Simulation summary

Cl1 I2 Ir1 [C2/m, monoclinic] by r2SCAN+rVV10 => quadrupole coupling size (Cl) 38.3 MHz, highest NQR line (Cl) 19.8 MHz
Cs3RbTh2Te6 [C2/m] by r2SCAN+rVV10 => quadrupole coupling size (Th) 915 MHz, highest NQR line (Th) 250 MHz
CuSc2(P2O7)2 [P21/c] by r2SCAN+U => quadrupole coupling size (Sc) 11.3 MHz, highest NQR line (Sc) 2.36 MHz
Bi2 Hf3 Rh1 Zr3 [P-62m, hexagonal] by r²SCAN => quadrupole coupling size (Zr) 28.0 MHz, highest NQR line (Zr) 7.78 MHz, field gradient Vzz (Rh) 18.1 ×10²¹ V/m², field gradient's asymmetry (Rh) 0.00, field gradient Vzz (Bi) -2.49 ×10²¹ V/m², field gradient's asymmetry (Bi) 0.00
Cu2 Rb2 S4 Ti1 [P42/mcm, tetragonal] by r²SCAN => quadrupole coupling size (Cu) 9.59 MHz, highest NQR line (Cu) 4.91 MHz, field gradient Vzz (Ti) 1.31 ×10²¹ V/m², field gradient's asymmetry (Ti) 0.00, quadrupole coupling size (Ti) 7.83 MHz, highest NQR line (Ti) 1.68 MHz
Bi1 P2 Rb1 S6 [P21, monoclinic] by r2SCAN+rVV10 => quadrupole coupling size (Bi) 105 MHz, highest NQR line (Bi) 16.2 MHz
MgIn8Ga6 [R-3] by r²SCAN => quadrupole coupling size (Ga) 9.16 MHz, highest NQR line (Ga) 4.88 MHz
SrZrTeO6 [P-31c] by r²SCAN => quadrupole coupling size (Zr) 36.1 MHz, highest NQR line (Zr) 10.8 MHz, field gradient Vzz (Te) 0.82 ×10²¹ V/m², field gradient's asymmetry (Te) 0.00, field gradient Vzz (O) 9.86 ×10²¹ V/m², field gradient's asymmetry (O) 0.16
Mn9 Ta2 Zr1 [R-3m, rhombohedral] by r²SCAN => quadrupole coupling size (Ta) 245 MHz, highest NQR line (Ta) 47.3 MHz
HfMnRh4Zn2 [P4/mmm] by r²SCAN => quadrupole coupling size (Mn) 3.79 MHz, highest NQR line (Mn) 1.01 MHz, field gradient Vzz (Rh) -1.96 ×10²¹ V/m², field gradient's asymmetry (Rh) 0.62
Ga1 La2 Ru2 [C2/c, monoclinic] by r²SCAN => quadrupole coupling size (Ru) 133 MHz, highest NQR line (Ru) 36.6 MHz, field gradient Vzz (Ga) -7.91 ×10²¹ V/m², field gradient's asymmetry (Ga) 0.40, quadrupole coupling size (Ga) 32.7 MHz, highest NQR line (Ga) 16.8 MHz
Cu1 Ga2 Pd1 Sc4 [R-3m, rhombohedral] by r²SCAN => quadrupole coupling size (Cu) 1.07 MHz, highest NQR line (Cu) 0.534 MHz, field gradient Vzz (Ga) 0.05 ×10²¹ V/m², field gradient's asymmetry (Ga) 0.00, quadrupole coupling size (Ga) 0.208 MHz, highest NQR line (Ga) 0.104 MHz
Ba1 Rb2 Sn2 Te4 [C2/m, monoclinic] by r2SCAN+rVV10 => quadrupole coupling size (Ba) 25.4 MHz, highest NQR line (Ba) 14.1 MHz, field gradient Vzz (Sn) -8.44 ×10²¹ V/m², field gradient's asymmetry (Sn) 0.29
Mn1 O6 Pa1 Sr2 [I4/mmm, tetragonal] by r2SCAN+U => quadrupole coupling size (Mn) 24.1 MHz, highest NQR line (Mn) 7.24 MHz
Bi1 N1 Ti2 [P63/mmc, hexagonal] by r²SCAN => quadrupole coupling size (Bi) 569 MHz, highest NQR line (Bi) 94.8 MHz, field gradient Vzz (N) -0.48 ×10²¹ V/m², field gradient's asymmetry (N) 0.00, quadrupole coupling size (N) 0.237 MHz, highest NQR line (N) 0.178 MHz
Bi2 Ge1 Ti8 [C2/m, monoclinic] by r²SCAN => quadrupole coupling size (Bi) 83.7 MHz, highest NQR line (Bi) 12.9 MHz
Cu1 S1 Sc1 Sr1 Te2 [Cmcm, orthorhombic] by r²SCAN => quadrupole coupling size (Cu) 8.08 MHz, highest NQR line (Cu) 4.09 MHz, field gradient Vzz (Sc) -0.55 ×10²¹ V/m², field gradient's asymmetry (Sc) 0.95, quadrupole coupling size (Sc) 2.94 MHz, highest NQR line (Sc) 0.568 MHz
Al1 In1 Se5 Sr2 [Cmc21, orthorhombic] by r2SCAN+rVV10 => quadrupole coupling size (Al) 3.77 MHz, highest NQR line (Al) 1.02 MHz
Li2Ba2TeO6 [R-3m] by r²SCAN => quadrupole coupling size (Ba) 41.3 MHz, highest NQR line (Ba) 20.6 MHz, field gradient Vzz (Te) -0.034 ×10²¹ V/m², field gradient's asymmetry (Te) 0.00, field gradient Vzz (O) 10.0 ×10²¹ V/m², field gradient's asymmetry (O) 0.04
Li4GaAl3O8 [R-3m] by r²SCAN => quadrupole coupling size (Al) 2.14 MHz, highest NQR line (Al) 0.634 MHz
Cu1 Ge1 Hf4 [I422, tetragonal] by r²SCAN => quadrupole coupling size (Cu) 1.63 MHz, highest NQR line (Cu) 0.817 MHz, field gradient Vzz (Ge) 8.59 ×10²¹ V/m², field gradient's asymmetry (Ge) 0.00, quadrupole coupling size (Ge) 40.7 MHz, highest NQR line (Ge) 6.78 MHz
Ca2 Cu1 Ge4 Pt3 [P-4m2, tetragonal] by r²SCAN => quadrupole coupling size (Cu) 6.99 MHz, highest NQR line (Cu) 3.50 MHz
ordered AgIn0.5Ga0.5 [R3m, rhombohedral] by r²SCAN => quadrupole coupling size (Ga) 24.6 MHz, highest NQR line (Ga) 12.3 MHz
Ca2 La1 O1 Sn1 [P4/mmm, tetragonal] by r²SCAN => quadrupole coupling size (O) 1.22 MHz, highest NQR line (O) 0.367 MHz